First-principles data

When CuAgAl2O4 (P2/m) is calculated with LDA (remark: doubtful: it includes the strain energy of another functional's geometry), the E_mix (ref. CuAlO2 and AgAlO2, both R-3m) is 13.11 meV atom⁻¹.